Calculated properties

- HfZr2Ru3 in P-3m1, (10-10) surface, 11.8 Å film: HSE06 DOS within ~0.2 eV of E$_{F}$ 0.286 states/eV per atom
- MgSbSe$_{2}$Br, (110) thin film, thickness ≈ 11 Å, indices referred to the ordered cell: WC IP 5.76 eV
- triclinic Nb$_{2}$WMoSe$_{8}$ in P1, neutral niobium-site vacancy (V$_\text{Nb}$) (site 1 of 2), 24-atom supercell, elemental reference states: PET-OMAD-S (machine-learned potential) (remark: doubtful: it includes the strain energy of another functional's geometry) E$_{form}$ 5.39 eV
- trigonal Ta$_{10}$Ga$_{6}$N in P$\bar{3}$1m, germanium substitutional on gallium (Ge$_\text{Ga}$), site fraction 1/12: r²SCAN (remark: doubtful: the average over energy may be far from the value at the Fermi level itself, and can even change the other way) DOS within ~0.4 eV of E$_{F}$ 0.348 states/eV per atom